free-standing ZrO₂ slab (parent phase: non-polar orthorhombic Pbcn, orientation: (111), cation layers: 5), indexed in a 5.0 × 5.6 × 5.2 Å basis, double-sided HF adsorption, 1 per side per 48 Å² cell by r2SCAN+rVV10 (remark: not checked against measurements; the Pbcn crystal isn't quite a minimum; it may have no barrier to the lower form; only metastable) → σ_surf along the 7.22 Å cell vector (tension-positive convention) 1.37 N/m, transverse surface stress (90° to the 7.22 Å cell axis, tensile > 0) 1.63 N/m, absolute in-plane shear surface stress parallel to the 7.22 Å cell edge 0.22 N/m
gas-phase dissociative ionization e⁻ + Co(MeCp)2 → Co(MeCp)⁺ + MeCp + 2 e⁻ by PBE0-D3(BJ)//ωB97X-D3(BJ) (remark: not checked against measurements) → thermochemical reaction threshold ΔE(0 K) 10.02 eV